Calculated properties

Crystal  Symmetry  Theory  Atomic volume [A^3/atom]
Mn7Al2  P-3m1  PET-OMat-S (machine-learned potential)  12